DFT results

According to r²SCAN+U, Sr₂HoMoO₆ (space group P2₁/c, monoclinic) (remark: 4f moments left out) has a net moment of 0.10 μB per atom.
According to vdW-DF-cx, SrSbSe₂F (space group P4/nmm, tetragonal) has a net moment of 0.00 μB per atom.